First-principles data

According to MS1, the (100) surface of Rb2N3I (space group P4/mbm) (12.4 Å thick film) (remark: doubtful: it includes the strain energy of another functional's geometry) has a surface energy of 0.15 J/m². At the MACE-MPA-0 (machine-learned potential) level, Hf substituting for Bi in BiBO3 (space group P21/c) (1 in 8) shows a substitution energy of -5.90 eV. According to PBEsol, the (100) surface of Ni2CuAl (space group I-4m2) (7.1 Å thick film) has a density of states within about 0.2 eV of the Fermi level of 0.742 states/eV per atom. At the PBEsol level, Zr2IrNi3Si4 (space group P-4m2) shows a density of states within about 0.4 eV of the Fermi level of 0.417 states/eV per atom. At the r2SCAN+SOC level, the (001) surface of Ti3Nb2C4 (space group C2/m) (19.6 Å film) shows a work function of 3.42 eV. According to PBEsol, an Au_Pd center in VPdNi4 (space group F-43m) (1 of 4 replaced) has a density of states within about 0.4 eV of the Fermi level of 1.012 states/eV per atom. At the HSE06 level, a neutral Sn vacancy (site 5 of 5) in Sn5Ge3Si4 (space group P3m1) (36-atom cell, from the pure elements) (remark: doubtful: it includes the strain energy of another functional's geometry) shows a defect formation energy of 0.61 eV. According to HSE06, ZrNb5Ir2 (space group P-4m2) has a density of states within about 0.4 eV of the Fermi level of 0.408 states/eV per atom. At the HISS level, the (110) surface of Mo3Cr4 (space group I4/mmm) (6.3 Å film) shows a work function of 4.74 eV. At the HSE06 level, the (111) surface of Mn2Rh6B (space group Fm-3m) (4.5 Å thick film) (remark: doubtful: it includes the strain energy of another functional's geometry) shows a surface energy of 1.96 J/m². At the rev-vdW-DF2 level, ordered SiSe0.25S0.75 (space group P1) shows an energy of formation of -0.43 eV per atom. According to PBEsol, Ni2MnFe (space group P4/mmm) has a net moment of 1.32 μB per atom. According to r2SCAN, an In_Pb center in NaPbIrH6 (space group F-43m) (1 of 4 replaced) has a lattice constant a of 7.362 Å, a mean distance from the doped site to its 12 nearest neighbours of 2.566 Å and a change in volume per atom of -2.759 %. According to LDA, CuCd2GaTe4 (space group I-42m) (remark: doubtful: it includes the strain energy of another functional's geometry) has an energy of formation of -0.26 eV per atom. According to r2SCAN, InGa3AlN5 (space group Imm2) has a lattice constant a of 3.224 Å, a lattice constant b of 3.225 Å and a lattice constant c of 22.95 Å. According to HISS, a neutral V_Mo center in Mo2P3 (space group P-6m2) (simulation box of 35 atoms) has a density of states within about 0.4 eV of the Fermi level of 0.210 states/eV per atom. According to PBEsol0, Pb6S5Te (space group P-3m1) has a calculated widest gap near the Fermi level of 1.435 eV and a calculated gap between filled and empty levels of 1.435 eV. According to SevenNet-l3i5 (machine-learned potential), Zr4C2O (space group C2/m) has a volume of 14.5 Å³ per atom. According to HSE06, a neutral Vac_C center (next to 6 V) in VTiCN (space group R3m) (32-atom host supercell, chemical potentials taken from the elemental phases) (remark: doubtful: it includes the strain energy of another functional's geometry) has a defect formation energy of -0.58 eV. At the rVV10 level, an atomically thin sheet of FeRhSe2 (space group P-4m2) (3-layer) shows a work function of 4.21 eV. At the PET-OMat-S (machine-learned potential) level, MnNiZnCd5 (space group Amm2) shows an energy of formation of 0.09 eV per atom. According to HSE06, Pb substituting for Ag in Ba5Ag2Sn (space group Fmmm) (1 in 8) has a substitution energy of -1.17 eV. At the LDA level, a C_Se center in α-GeSe (space group Pnma) (1 of 16 replaced) shows a substitution energy of 4.09 eV. At the HSE06 level, the (100) surface of NiAuSn2 (space group Pmmn) (7.7 Å film) shows a work function of 4.42 eV. At the OFR2 level, Cd3Al2GaAs3Se3 (space group Cm) shows a mean electron mass of 0.09 electron masses. At the r2SCAN level, the (0001) surface of C40 CrSi2 (space group P6222) (6.3 Å thick film) shows a surface energy of 2.01 J/m². At the HISS level, the (010) surface of MnFe2Ga (space group Immm) (4.0 Å thick film) shows a net moment of 2.49 μB per atom. At the PBEsol+D3(BJ) level, Rb2SnI6 (space group P21/c) (remark: doubtful: it relaxed to a cell whose proportions differ from the given one's by over 8%) shows a hole mass (harmonic mean over directions) of 0.445 m_e. According to HSE06+D3(BJ), Sn substituting for S in 2H-WS2 (space group P63/mmc) (1 in 16) has a substitution energy of 3.98 eV. According to AM05, HfTi5Zr2O2 (space group I4/mmm) (remark: doubtful: it includes the strain energy of another functional's geometry) has an energy of mixing from Hf3ZrO and Ti3ZrO in the Pm-3m structure of 13.01 meV/atom. At the PBEsol level, a neutral Vac_Mn center in V3MnGa2C2 (space group P3m1) (simulation box of 32 atoms) shows a density of states within about 0.4 eV of the Fermi level of 0.617 states/eV per atom, a spin polarisation near the Fermi level of 8.18 % and a largest spin moment on one atom of 0.923 μB. At the r2SCAN+D3(BJ)-ATM level, the (100) surface of Cs2IrClBr5 (space group I4mm) (11.0 Å thick film) (remark: doubtful: it includes the strain energy of another functional's geometry) shows a surface energy of 0.18 J/m².